According to r²SCAN+rVV10 with HSE06 band edges, Cmcm ZrGe2(010) on Cc Cu2GeSe3(010) (remark: this method failed a lab check: a barrier's change between two metals on one substrate) has an electron barrier of -0.02 eV and a hole barrier of 0.51 eV.
According to r²SCAN+rVV10 with HSE06 band edges, tetragonal molybdenum dioxide (101) on top of hexagonal sodium phosphide (0001) (remark: this method failed a lab check: a barrier's change between two metals on one substrate) has an electron barrier of -0.16 eV and a hole barrier of 1.31 eV.
At the r²SCAN with HSE06 band edges level, Pt₃Si on a β-Ga₂O₃(100) substrate (remark: this method failed its lab check) shows an electron barrier of 0.81 eV and a hole barrier of 3.38 eV.
According to r²SCAN+rVV10 with HSE06 band edges, silica(0001) (quartz type) with a platinum(001) overlayer has an electron barrier of 3.32 eV. When Pt on SiO2 (amorphous) is measured, the Schottky barrier for electrons is 4.3 eV (film, internal photoemission).
According to r²SCAN with HSE06 band edges, platinum digermanide on a c-BN(001) substrate (remark: this method failed its lab check) has an electron barrier of 2.92 eV and a hole barrier of 2.86 eV.
At the r²SCAN with hybrid band edges level, the Al₀.₇Y₀.₃O₀.₉₁N₀.₃₉/4H-SiC heterojunction (remark: a learned potential made the glass; this method failed a lab check: barrier for electrons) shows an electron barrier of 0.515 eV.
At the r²SCAN+rVV10 with HSE06 band edges level, rhombohedral perovskite-structured lanthanum aluminate (10−10) with a sodium(110) overlayer shows an electron barrier of 0.72 eV.
According to r²SCAN+rVV10 with HSE06 band edges, cubic hafnium dodecaboride (100) on top of hexagonal zinc oxide (10-10) (remark: this method failed a lab check: a barrier's change between two metals on one substrate) has an electron barrier of -0.17 eV and a hole barrier of 2.69 eV.
According to r²SCAN with HSE06 band edges, nickel antimonide on a SiGe(001) substrate (remark: this method failed its lab check) has an electron barrier of 0.81 eV and a hole barrier of 0.23 eV.
According to r²SCAN with HSE06 band edges, chromium monosilicide on a 3C-SiC(001) substrate (remark: this method failed its lab check) has an electron barrier of 0.29 eV and a hole barrier of 1.94 eV.
According to r²SCAN with HSE06 band edges, Pt₃Zn on a 6H-SiC(000-1) substrate (remark: this method failed its lab check) has an electron barrier of 0.83 eV and a hole barrier of 2.08 eV.
At the r²SCAN+rVV10 with HSE06 band edges level, scheelite-structured YLF(101) with a tantalum(110) overlayer shows an electron barrier of 3.46 eV.